Simulation summary

Q: What does r²SCAN give for HfTaFe₂Ga₁₀ [I4/mmm]?
A: The mean atomic volume is 15.4 Å3/atom.

Task: estimate the BEEF-vdW result for FeCoPt₂(100) surface [I4/mmm] (9.4 Å thick film).
Answer: vacuum work function 5.13 eV

Q: What does GGA-PBEsol give for titanium(II) telluride [I4₁md]?
A: The calculated gap between the highest occupied and lowest unoccupied levels is 0.000 eV.

Task: estimate the LDA result for the (11-20) surface of CaIrGaAl [R3m] (8.5 Å film).
Answer: N(E) within ~0.2 eV of EF 0.721 states/eV per atom

Q: What does r²SCAN give for Sr₂HgGe [Fm3̄m]?
A: The mean atomic volume is 29.7 Å3/atom.

Task: estimate the r2SCAN+D3(BJ)-ATM+SOC result for the neutral Pd_Bi defect (site 3 of 3) in Sr₂Pd₃AgBi₄ [P4̄m2] (30-atom supercell).
Answer: N(E) within ~0.4 eV of EF 0.478 states/eV per atom

Q: What does r²SCAN give for InGa₃N₂Sb₂(010) surface [Cm] (9.5 Å thick film)?
A: The γ_surf is 0.28 J m⁻².

Task: estimate the MACE-MPA-0 (machine-learned potential) result for a neutral Fe vacancy (site 2 of 3) in Sc2HfFe9 [R-3m] (36-atom cell, from the pure elements).
Answer: defect formation enthalpy ΔHf 1.59 eV

Task: estimate the r²SCAN result for the In_Ni defect in Ca₂NiN₂ [I4/mmm] (1 of 6 replaced) (remark: doubtful: the moment doesn't fit the electron count, so bands are partly filled on this k-mesh).
Answer: net magnetic moment of the simulation cell (spin only) 1.498 μ_B and largest atomic spin magnetic moment 1.131 μ_B

Q: What does EV93 give for a (101̄0) thin film of Mn₂AlO₆ (roughly 8 angstroms thick, using the ordered phase's crystallographic axes, outermost manganese atoms replaced by chromium)?
A: The net spin moment is 0.22 μ_B/atom.

Task: estimate the PET-MAD-S 1.6 (machine-learned potential) result for Tl₄In₃GaC₆ [Pm].
Answer: bulk elastic modulus 82 GPa

Q: What does r²SCAN give for CaMg11Pd [P-1]?
A: The N(E) within ~0.4 eV of EF is 0.465 states/eV per atom.

Q: What does rVV10 give for MnAsSe₄ [C2/m]?
A: The formation energy per atom is -0.22 eV/atom.

Task: estimate the M05 result for K₂TlAgH₄ [Imm2].
Answer: optical transition energy (median) 5.036 eV

Task: estimate the r²SCAN result for a neutral Si vacancy in Ba3SiO [Imma] (30-atom cell, from the pure elements).
Answer: defect formation enthalpy ΔHf 2.35 eV

Q: What does r²SCAN give for the Sn_Ge defect in scandium monogermanide [C2/c] (1 of 14 replaced)?
A: The substitution energy E_sub is 0.73 eV.